{"formula": "YbPb", "sg": "P4/mmm", "xc": "DFT-r2SCAN", "phonon energy below which half of the resistivity at 77 K lies [meV]": 6.8}